Simulation summary

* O7Sb2Sn2 (space group Fd-3m, cubic): LAK electron band mass 0.41 m_0
* Br5ClCs2Te (space group I4mm, tetragonal): GGA-PBEsol electron band mass 0.43 m_0
* MgZnSe2 (space group R3m): GLLB-SC electron band mass 0.16 m_0
* InNaTe2 (space group I4/mcm, tetragonal): GGA-PBEsol electron band mass 0.21 m_0
* BN (space group P-6m2), sheet, 5 layers: LDA electron band mass 0.53 m_0
* BiK3S4 (space group Cmc2_1, orthorhombic): GGA-PBE electron band mass 1.01 m_0
* WMoS2Se2 (space group Cm), sheet, 2 layers: PBE+D3(BJ) (remark: doubtful) electron band mass 0.80 m_0
* Al2B2NP3 (space group P-6m2, hexagonal): rVV10 electron band mass 0.28 m_0
* ordered Na0.5Li0.5Ta0.5Nb0.5O3 (space group R3, rhombohedral): GGA-PBEsol electron band mass 1.12 m_0
* Hf3N6O2SZr3 (space group Cm, monoclinic): r²SCAN (remark: doubtful) electron band mass 1.50 m_0
* Ga3In3Se2Te4 (space group Cm, monoclinic): PBE+D3(BJ) electron band mass 0.20 m_0
* alpha-magnesium dichloride (space group R-3m, rhombohedral), 2D sheet, layer count 2: PBE+D3(BJ) electron band mass 0.38 m_0
* YInHf2O7 (space group C2): AM05 electron band mass 0.61 m_0
* GeS3Se3Sn2 (space group Cm, monoclinic), 2D sheet, layer count 2: LDA electron band mass 0.32 m_0
* Sb3ScSe2Te4 (space group Pm, monoclinic), 2D sheet, layer number N = 1: rev-vdW-DF2 electron band mass 0.16 m_0
* ordered ScGa0.5Al0.5S3 (space group R3, rhombohedral): GGA-PBE electron band mass 0.71 m_0
* AsBi3Fe4V4 (space group P-43m, cubic): r²SCAN electron band mass 0.69 m_0
* S4Se2Zr3 (space group C2/m, monoclinic), 2D sheet, layer count 2: r²SCAN+rVV10 (remark: doubtful) electron band mass 0.48 m_0
* ordered Al1.5Ga0.5P0.5Sb0.5Bi (space group Cm, monoclinic): PBEsol+D3 electron band mass 0.03 m_0
* Y2Sc2HfZrO10 (space group Cm): r²SCAN (remark: doubtful) electron band mass 0.64 m_0
* ordered Cd0.75Zn0.25Se (space group Pmm2, orthorhombic): GGA-PBEsol electron band mass 0.06 m_0
* GeMgS4Zn (space group Imma, orthorhombic): r²SCAN (remark: doubtful: the gap is so narrow that the bands may be inverted) electron band mass 0.57 m_0
* cubic perovskite lanthanum aluminum oxide: r²SCAN electron band mass 0.54 m_0
* As3Cs8I4Mg4Sb (space group P1, triclinic): LDA electron band mass 0.21 m_0
* ordered AlP0.25As0.25Sb0.5 (space group Cm, monoclinic): GGA-PBEsol electron band mass 0.13 m_0
* ZrAs2S6 (space group P42/m): GGA-PBE electron band mass 0.73 m_0
* MgGeO3 (space group C2/m): GGA-PBE electron band mass 0.31 m_0
* GeP6Pb3Sn2 (space group P31m, trigonal): PBE+D3(BJ) electron band mass 0.32 m_0
* Cu2S4ZnZr (space group I-42m, tetragonal): GGA-PBEsol (remark: doubtful) electron band mass 0.71 m_0
* ordered NaTa0.5Nb0.5O3 (space group P4/mmm, tetragonal): GGA-PBEsol (remark: doubtful) electron band mass 0.39 m_0
* HfNa8O6 (space group R-3, rhombohedral): GGA-PBE electron band mass 0.36 m_0
* Br2NbSSe (space group C2/m, monoclinic), 2D sheet, layer count 2: PBE+D3(BJ) electron band mass 1.20 m_0